| crystal | space group | case | method | remark | result |
|---|---|---|---|---|---|
| β-Si3N4(0001) with 6.0 NH2 and 6.0 NH per nm² | - | band of the symmetric N-H stretch of weakly hydrogen-bonded NH2 bonded to Si (3 modes per cell) at the reacting site before the step N-H* + Mo(NtBu)2(NMe2)2 → N-Mo(NtBu)2(NMe2)* + HNMe2, 1.5 nm² cell | r²SCAN+rVV10 | - | mean length of the stretching bonds 1.011 Å; Cartesian force constant between the bond's two atoms (along the bond) 41.8 eV/Å²; hydrogen-bond length from H to N 2.24 Å |
| encounter complex in the gas-phase protolytic reaction of Sn(CH3O)2Cl2 with CH3OH yielding Sn(CH3O)3Cl and HCl | - | singlet state | PBE0-D3(BJ)//ωB97X-D3(BJ) | not checked against measurements | enthalpy at 298 K relative to the separated reactants -51.0 kJ/mol |
| Ge(100)-(2×1), with one OH and one H on each dimer, and every OH on the same side of the row | - | etch step (*Ge)2(*GeH)Ge(OH) + H2O(g) + H2O(g) → (*Ge)(*GeH)Ge(OH)2 + *GeH + H2O(g) (H2O breaking the Ge-Ge back bond, with a second H2O as the proton's relay), at the Ge that starts bonded to O at 1.80, Ge at 2.44, Ge at 2.45 and Ge at 2.52 Å, whose 2.45 Å bond breaks, 1.28 nm² cell | r²SCAN+rVV10 | - | lower bound on the transition state's imaginary frequency 894 cm-1 |
| amorphous In-Ga-Zn-O (In:Ga:Zn = 3:2:1) | - | O atom (bonded to 3 In and 1 Ga; 3.17 Å from the defect) at an O vacancy (charge +2; the missing O was bonded to 1 In, 1 Ga and 2 Zn; nearest metals In at 2.2 Å, Zn at 2.3 Å, Ga at 2.5 Å, Zn at 2.6 Å and In at 3.6 Å) | r2SCAN | not checked against measurements; a learned potential made the glass; includes a lasting rearrangement of the glass; without the cell's charged background, about 0.2 eV higher per unit of positive charge; with the core hole its sign may differ | initial-state O 1s binding-energy shift (relative to its element's mean in the defect-free film) 0.62 eV; initial-state O 1s binding-energy shift (relative to the same atom without the defect) 0.11 eV |
| β-Ga2O3 | C2/m | C–Sn defect pair (C_O–Sn_Ga), charge 0, spin 1/2, on the Ga site with 6 O at a mean 2.00 Å and the O site with 3 Ga at a mean 1.87 Å, about Cs symmetry, nucleus: Ga with 3 O at 1.86 to 1.89 Å and 1 C at 1.87 Å, 1.87 Å from the atom with the most spin, mean of 2 alike | HSE06 | this charge is never the stable one; the isotropic part lacks core polarization | principal ⁶⁹Ga hyperfine value (smallest in size) -159 MHz; principal ⁶⁹Ga hyperfine value (middle in size) -174 MHz; principal ⁶⁹Ga hyperfine value (largest in size) -178 MHz |
| amorphous In-Ga-Zn oxide (In:Ga:Zn = 5:1:6) | - | H that isn't a hydroxyl's at an O vacancy holding one H (charge 0; with one electron trapped on metals) | r2SCAN | not checked against measurements; a learned potential made the glass; such forms are almost never the stable ones; most sites may ionize in a larger cell; some sites aren't minima in HSE06; some sites have a separate and much higher structure than the next lower charge's | isotropic ¹H hyperfine coupling (mean over 14 sites) 82 MHz; isotropic ¹H hyperfine coupling (lowest of 14 sites) 11 MHz; isotropic ¹H hyperfine coupling (highest of 14 sites) 324 MHz; scatter (1σ) of the isotropic ¹H hyperfine coupling (over 14 sites) 79 MHz; isotropic ¹H hyperfine coupling (mean over the 3 sites where it's bonded to 1 In and 1 Zn) 66 MHz; isotropic ¹H hyperfine coupling (mean over the 3 sites where it's bonded to 2 Zn) 65 MHz |
| Ge on Si's site near the interface of SiO2 on Si0.5Ge0.5(001) strained to Si | - | a-SiO2 side, 3.0 Å from interface 1, site with 4 O nearest neighbors | r2SCAN | one site in one model; shallow levels aren't counted | stable charge across the gap of Si0.5Ge0.5 0.00 e |
| amorphous In-Ga-O with In:Ga = 1:1 | - | O atom (neighbours Ga at 1.84 Å (which has 4 O), In at 2.07 Å (5 O), In at 2.24 Å (6 O)), quenched, defect-free, sample ID 6, 1 eV broadening applied, energy calibrant: measured ZnO peak | r²SCAN with a full core hole | not checked against measurements; a learned potential made the glass | peak cross-section of the O K-edge absorption (1st of 4 peaks) 1.05 Mb; peak cross-section of the O K-edge absorption (2nd of 4 peaks) 1.02 Mb; peak cross-section of the O K-edge absorption (3rd of 4 peaks) 0.86 Mb; peak cross-section of the O K-edge absorption (4th of 4 peaks) 0.40 Mb |
| MgO | Fm-3m | N on O's site next to Na on Mg's site, charge 0, spin 1, about C2v symmetry, nucleus: N with 5 Mg at 2.19 to 2.22 Å and 1 Na at 2.24 Å, part of the defect and with the most spin | r²SCAN on HSE06 geometries | in a test radical the isotropic part was over 25% off the all-electron value | isotropic ¹⁴N hyperfine coupling a 31.7 MHz; axial ¹⁴N hyperfine coupling b (A∥ = a + 2b) -18.6 MHz |
| fluorinated bixbyite In2O3(111) with a bridging fluorine density of 3.4 × 10¹⁴ cm⁻² | - | C atom (in C5H7O2; bonded to H and 2 C) of reacted acetylacetone (enol) (split into C5H7O2 (on In) and H (on O)), coverage 0.56 × 10¹⁴ cm⁻² | r²SCAN on r²SCAN+rVV10 geometries | other products may be lower | Bader charge of C (ground state) 0.16 e; Bader charge of C (with the core hole, counting its charge) -1.27 e; adsorbate's gain of Bader electrons with the core hole (which overstates the charge transfer) 0.17 |
| low quartz (O2Si) | - | B–K defect pair (B_Si–K_i), charge +1, spin 1/2, about C1 symmetry, nucleus: Si with 4 O at 1.60 to 1.62 Å, 3.78 Å from the atom with the most spin | PBEsol on HSE06 geometries | the isotropic part lacks core polarization | isotropic ²⁹Si hyperfine coupling a 4.93 MHz; axial ²⁹Si hyperfine coupling b (A∥ = a + 2b) -0.42 MHz |
| luzonite Ga0.75Al0.25As | P-43m | interstitial Mg atom, chemically ordered alloy | DD-RSH-CAM | the guest may have taken a host atom's site | distance from the Mg atom to its nearest neighbour, As (charge 0) 2.44 Å |